Crystal	Symmetry	Case	Functional	Result
L12 TiPt₃	-	ε_[111] = -2%, uniaxial	r2SCAN	lowest ω_opt(Γ) (< 0 if imaginary) 96.97 cm^-1
Ti₂Mo₂S₅Se₃	P3m1	+2.25% [11-20]/[1-100] shear strain	rVV10	lowest ω_opt(Γ) (< 0 if imaginary) 14.10 cm^-1
InAl₇N₅AsP₂	Pm	ε_[010] = -1%, uniaxial	PET-OMAD-S (machine-learned potential)	lowest ω_opt(Γ) (< 0 if imaginary) 52.77 cm^-1
AgAuN₄Te₂	P-1	ε_[010] = +1.5%, uniaxial	HSE06+D3	lowest ω_opt(Γ) (< 0 if imaginary) 32.13 cm^-1
Sr₂ScTaO₆	R-3	-	PBEsol	lowest ω_opt(Γ) (< 0 if imaginary) -37.26 cm^-1; average electronic part of the relative permittivity 4.723; orientationally averaged refractive index in the long-wavelength limit 2.173; linear birefringence (e-ray index minus o-ray index) -0.022
brownmillerite-type dicalcium aluminate	-	-	PBEsol	lowest ω_opt(Γ) (< 0 if imaginary) 152.2 cm^-1; average electronic part of the relative permittivity 3.473; orientationally averaged refractive index in the long-wavelength limit 1.864
La4Pd3PtBi4	P-43m	-	HSE06	lowest ω_opt(Γ) (< 0 if imaginary) 66.42 cm^-1
Sr3ZnO	Pm-3m	-	r2SCAN	lowest ω_opt(Γ) (< 0 if imaginary) 73.49 cm^-1